DFT results

GGA-PBEsol run on HfZrNbN₃ (P3m1, No. 156), [0001] axis strained uniaxially by +3% finished: strain averaged over the two transverse directions = -0.901 %